{"formula": "tetragonal SrTiO3", "sg": "I4/mcm", "case": "Co on Ti's site, charge -1, spin 2, about C1 symmetry, nucleus: Ti with 6 O at 1.87 to 2.06 Å, 3.88 Å from the atom with the most spin", "xc": "DD-PBE0 on HSE06 geometries", "remark": "hardly checked against measurements for such a metal; the ground state is unsure; some of the distortion may be the host's own", "⁴⁷Ti Fermi contact term a_iso [MHz]": -1.62, "⁴⁷Ti anisotropic hyperfine coupling b (A∥ = a + 2b) [MHz]": -0.27}
{"formula": "reaction Ni(iPr-dad)2* → Ni(CH3CH(CH3)NCHCHNC(CH3)CH3)(iPr-dad)* + H* on Ni/Si-terminated NiSi(111) precovered with 2.6 H per nm²", "case": "1.54 nm² cell, iPr-dad: 1,4-diisopropyl-1,4-diazabutadiene", "xc": "rev-vdW-DF2", "remark": "this method missed its lab check on clean surfaces' barriers", "barrier height from the adsorbed reactant to the transition state [eV]": 0.45}
{"formula": "Mg-substituted Pbca ZrO2 (antipolar orthorhombic), Mg/(all cations) = 6.25%, compensating O vacancy site fraction = 3.12%", "case": "film constrained in plane to the (111) net of the polar phase, biaxially strained by -2%, own lowest-energy orientation, alloy modeled by one Zr30Mg2O62 SQS", "xc": "r2SCAN+rVV10", "volume/cation [Å^3]": 33.13, "σ_∥ (mean in-plane stress, tensile positive) [GPa]": -4.3}
{"formula": "Si2Ti", "sg": "Cmcm, no. 63", "case": "Pt substitutional on Si, energetically preferred site among the inequivalent ones", "xc": "RPBE on r2SCAN geometries", "remark": "not checked against measurements", "heat of solution of platinum (references: bulk Pt and bulk Si) [eV]": -0.98}